According to r2SCAN+SOC, KBS3 (space group P2_1/c, no. 14) has a r2SCAN gap with SOC of 2.60 eV.